DFT results

With r²SCAN+rVV10, we obtain for the reaction SiH(NMe2)3 → SiH(NMe2)2* + NMe2* (SiH(NMe2)3 = tris(dimethylamino)silane) at a full inhibitor layer of (dimethylamino)trimethylsilane (bound by SiMe3(NMe2) → SiC5H14N* + ½ H2; 2.0 per nm²) on bare W(110) (1.48 nm² cell) (remark: an unconfirmed saddle; other bonds change too; the inhibitors move aside, over an unknown barrier) a transition-state Si–N distance (reacting atoms) of 2.90 Å, a transition-state Si–W distance (reacting atoms) of 2.45 Å and a transition-state N–W distance (reacting atoms) of 2.18 Å.
Calculations on the reaction O-[C4H12NSi]* + Hf(NMe2)4 → O-Hf(NMe2)3* + [C4H12NSi]NMe2 (Hf(NMe2)4 = tetrakis(dimethylamido)hafnium) at a full inhibitor layer of bis(dimethylamino)dimethylsilane (bound by SiMe2(NMe2)2 + H* → SiC4H12N* + C2H7N; 1.7 per nm²) on a-HfO<sub>2</sub> slab with 6.7 surface OH per nm² (1.19 nm² of surface per supercell) with r²SCAN+rVV10 (remark: an unconfirmed saddle; one patch of a glass that a learned potential made; other bonds change too) yield a transition-state Si–N distance (reacting atoms) of 2.74 Å, a transition-state Hf–O distance (reacting atoms) of 2.34 Å, a transition-state Si–O distance (reacting atoms) of 1.66 Å and a transition-state Hf–N distance (reacting atoms) of 2.15 Å.
Calculations on the reaction O-[C3H9Si]* + Mo(NMe2)4 → O-Mo(NMe2)3* + [C3H9Si]NMe2 (Mo(NMe2)4 = tetrakis(dimethylamido)molybdenum) at a full inhibitor layer of (dimethylamino)trimethylsilane (bound by SiMe3(NMe2) + H* → SiC3H9* + C2H7N; 2.7 per nm²) on amorphous Al2O3 with 7.2 OH per nm² (1.11 nm² cell) with r²SCAN+rVV10 (remark: one patch of a glass that a learned potential made; the slab has a lower form) yield a transition-state Si–N distance (reacting atoms) of 2.26 Å, a transition-state Mo–O distance (reacting atoms) of 2.71 Å, a transition-state Si–O distance (reacting atoms) of 1.73 Å and a transition-state Mo–N distance (reacting atoms) of 2.14 Å.
With r²SCAN+rVV10, we obtain for the reaction O-[C3H9Si]* + Mo(NtBu)2(NMe2)2 → O-Mo(NtBu)2(NMe2)* + [C3H9Si]NMe2 (Mo(NtBu)2(NMe2)2 = bis(tert-butylimido)bis(dimethylamido)molybdenum) at a full inhibitor layer of (dimethylamino)trimethylsilane (bound by SiMe3(NMe2) + H* → SiC3H9* + C2H7N; 2.8 per nm²), less one molecule per cell, on a-SiO<sub>2</sub> slab with 4.1 surface OH per nm² (1.45 nm² of surface per supercell) (remark: an unconfirmed saddle; one patch of a glass that a learned potential made; the slab has a lower form) a transition-state Si–N distance (reacting atoms) of 2.41 Å, a transition-state Mo–O distance (reacting atoms) of 3.65 Å, a transition-state Si–O distance (reacting atoms) of 1.75 Å and a transition-state Mo–N distance (reacting atoms) of 2.07 Å.